| compound | space group | functional | result |
|---|---|---|---|
| NbInSb | Fddd, No. 70 | r2SCAN meta-GGA | field gradient Vzz (Nb) -9.38 ×10²¹ V/m²; field gradient's asymmetry (Nb) 0.52; quadrupole coupling size (Nb) 72.6 MHz; highest NQR line (Nb) 11.8 MHz; field gradient Vzz (In) -28.2 ×10²¹ V/m²; field gradient's asymmetry (In) 0.67 |
| Cu3SnS4 | I-42m | r2SCAN meta-GGA | mean Bader basin volume (Cu) 13.4 Å³; mean Bader basin volume (Sn) 18.5 Å³; mean Bader basin volume (S) 23.7 Å³ |
| ordered AlTeBr$_{0.5}$Cl$_{0.5}$ | Cm, No. 8 | r2SCAN+rVV10 | elastic constant (C44) 6.0 GPa; elastic constant (C55) 8.0 GPa; elastic constant (C66) 4.8 GPa; elastic constant (C15) -3.8 GPa; elastic constant (C25) 1.5 GPa; elastic constant (C35) -0.1 GPa |
| Na$_{2}$GaF$_{5}$ | Cmcm, No. 63 | r2SCAN meta-GGA | computed band gap 6.64 eV |
| CaHfPt | P4/nmm | r2SCAN meta-GGA | states at Fermi level with spin-orbit coupling 0.77 per eV per atom; cohesive energy with spin-orbit coupling 5.26 eV/atom |
| ordered Ba$_{0.5}$Ca$_{0.5}$O | Pnma, No. 62 | r2SCAN meta-GGA | mean electron effective mass 0.76 electron masses |
| Cs2Mo3O10 | C2/c | r2SCAN meta-GGA | electron mass (along c) 3.0 m_e |
| LaMnO$_{3}$ | P6$_{3}$/mmc, No. 194 | r2SCAN+U | states at the Fermi level per eV per atom of its element (La 5d) 0.001; states at the Fermi level per eV per atom of its element (La 4f) 0.00; states at the Fermi level per eV per atom of its element (Mn 3d) 0.026; states at the Fermi level per eV per atom of its element (O 2p) 0.019 |
| Ta$_{3}$Au$_{2}$ | I4/mmm, No. 139 | r2SCAN meta-GGA | nearest neighbours (Ta–Au) 2.82 Å; nearest neighbours (Ta–Ta) 2.86 Å |
| Zr$_{2}$Al | Cmcm, No. 63 | r2SCAN meta-GGA | states at the Fermi level 0.82 per eV per atom |
| LiBa$_{3}$Ru$_{2}$O$_{9}$ | Cmcm, No. 63 | r2SCAN meta-GGA | shear modulus 44.7 GPa; Young's modulus 115 GPa; Poisson ratio 0.29; density 6.19 g/cm³; hydrostatic bulk modulus 91.8 GPa; universal anisotropy index 0.36 |
| RbZn$_{2}$NpBr$_{8}$ | R$\bar{3}$, No. 148 | r2SCAN+rVV10 | volume 32.0 Å³ per atom |